Computed values

DFT-r2SCAN gives the (011̄4) surface plane of trigonal ZnGaAlAs₂Se [P3m1] a surface energy of 0.67 J/m². DFT-r2SCAN gives orthorhombic Nb₂Mn [Cmmm] (remark: the magnetic order is undecided) a largest atomic moment of 3.40 μB, a magnetisation of 0.09 T, a size of the spin polarisation at Fermi level of 7 % and a lead of parallel spins over the best other order of -28 meV per magnetic atom. DFT-r2SCAN gives orthorhombic HfZr₂C [Fddd] a density of 8.13 g/cm³, an energy above competing phases of 129 meV/atom, a cohesive energy of 6.78 eV/atom and a states at Fermi level of 0.48 per eV per atom. r2SCAN+U gives triclinic CuSO₄·H₂O [P1̄] a gain of a spin spiral over the lowest collinear order of 0.0 meV per magnetic atom, an angle from collinear of the spiral's nearest spins that turn of 0.00 ° and a twist of the spin spiral of 0 ° per nm. DFT-HSE06 gives S [C2/c] a calculated least direct gap of 2.82 eV. DFT-r2SCAN predicts that CaMo3P [P-3m1] has a formation energy of -0.44 eV per atom. a photovoltaic cell's simulation (drift-diffusion, with HSE06's gap and AMSET on r2SCAN's bands) predicts that Cs2PtI6 [Fm-3m] (light: sun, lifetime: 1, gap: HSE06, bands: semilocal) has a cell efficiency in sunlight of 4.1 %, an open-circuit voltage in sunlight of 0.40 V, a short-circuit current per watt in sunlight of 155 mA/W and a fill factor in sunlight of 67 %. DFT-r2SCAN predicts that BaPt2O5 [C2/c] has a magnetic moment of 0.00 μB per atom. r2SCAN+rVV10 predicts that LaMn2SnBi2 [P4/nmm] has a density of 8.60 g/cm³, a cohesive energy of 3.70 eV/atom and a states at Fermi level of 0.471 per eV per atom. r2SCAN+rVV10 gives PbSn6GeS8 [R3] (no spin) a formation energy of -0.46 eV per atom. DFT-r2SCAN gives the (112) surface of TaNbO4 [I41md] (remark: may be polar) a surface energy of 1.30 J/m². r2SCAN+DMFT at 600 K with a fixed double counting, paramagnetic gives cubic BaMoO₃ (double counting: fixed, bands: r2scan, kelvin: 600) a paramagnet's gap by DMFT of 0.0 eV, a paramagnet's largest lasting local moment along one axis by DMFT of 0.58 μB and a largest instantaneous local moment along one axis by DMFT of 1.81 μB. r2SCAN+rVV10 predicts that monoclinic NiSe [C2/m] has a density of 6.42 g/cm³, a cohesive energy of 3.98 eV/atom and a states at Fermi level of 0.69 per eV per atom. Measurements on NiSe (mäkinenite (γ), R3m) find a density of 7.22 g/cm³ (calculated from X-ray cell). Measurements on NiSe (phase not stated) find a cohesive energy of 728 kJ/mol (heats of formation). DFT-r2SCAN gives trigonal CaSn₂Se₄F₂ [P3̄m1] a calculated band gap of 1.01 eV. DFT-r2SCAN gives orthorhombic Mg₂RuO₄ [Imma] a formation energy of -2.18 eV per atom. r2SCAN+rVV10 predicts that monoclinic RhSiSb [P2₁] has a density of 7.24 g/cm³, an energy above competing phases of 73 meV/atom, a cohesive energy of 4.98 eV/atom and a states at Fermi level of 0.11 per eV per atom. r2SCAN+rVV10 predicts that GeMoO5 [Pbcn] has a formation energy of -1.94 eV per atom. DFT-HSE06 gives Ra2ZrO4 [P21/c] a Young's modulus in HSE06 of 57 GPa, a shear modulus of 22 GPa, a bulk modulus of 53 GPa, a shear modulus of the softest plane and direction of 10.6 GPa and a minimum thermal conductivity of 0.51 W/(m K). DFT-HSE06 gives tetragonal NaCuIn₂Te₄ [I4̄] a calculated least direct gap of 1.32 eV and a calculated band gap with spin-orbit coupling of 1.07 eV. HSE06+D3 predicts that monoclinic Cd₃Se₂S [Cc] has a magnetic moment of 0.00 μB per atom. r2SCAN+rVV10 gives Li4BaTe3 [P4/mmm] a formation energy of -1.39 eV per atom. DFT-r2SCAN gives tetragonal Co₂Ge₃S₈ [P4̄] a formation energy of -0.42 eV per atom. r2SCAN+rVV10 gives triclinic YNbPd₂Se₅ [P1] a formation energy of -1.01 eV per atom. DFT-r2SCAN gives hexagonal Zr₂VAl₃ [P6₃/mmc] a lowest optical vibration at Γ of 120 cm⁻¹ and a highest vibration at Γ, without the longitudinal shift of 452 cm⁻¹. r2SCAN+rVV10 gives the (102) surface of MgSb2S4 [Pnma] a surface energy of 0.41 J/m². DFT-r2SCAN gives GeRu2O5 [P-1] a formation energy of -1.16 eV per atom. PET-OMat, harmonic, on a structure that the potential relaxed and DFT didn't gives orthorhombic SrCu₂F₆ [Pnma] a lowest optical phonon at Γ (negative if imaginary) by a learned potential of 53 cm⁻¹, a highest phonon at Γ without the LO shift by a learned potential of 510 cm⁻¹, a lowest phonon among the waves that double the cell (negative if imaginary) by a learned potential of 32 cm⁻¹, a most imaginary phonon (negative, or 0 if there is none) by a learned potential of 0 cm⁻¹, a top of the phonon spectrum by a learned potential of 510 cm⁻¹ and a mean phonon frequency by a learned potential of 229 cm⁻¹. DFT-r2SCAN gives Ti2TcIr [Fm-3m] a formation energy of -0.94 eV per atom. r2SCAN+rVV10 gives cubic RbNaHfTeO₆ [F4̄3m] a shear modulus of 117 GPa and a Young's modulus of 289 GPa. r2SCAN+U+rVV10 gives monoclinic PbTiO₂ [P2/c] a density of 7.77 g/cm³, an energy above competing phases of 49 meV/atom and a states at Fermi level of 0.14 per eV per atom. r2SCAN+rVV10 gives orthorhombic ZnSn₂Sb₂ [Cmc2₁] a density of 5.71 g/cm³, an energy above competing phases of 19 meV/atom, a cohesive energy of 2.89 eV/atom and a states at Fermi level of 0.01 per eV per atom. r2SCAN+rVV10 gives tetragonal LaMnSbTe [P4/nmm] a density of 5.51 g/cm³, an energy above competing phases of 171 meV/atom, a cohesive energy of 4.21 eV/atom and a states at Fermi level of 0.31 per eV per atom.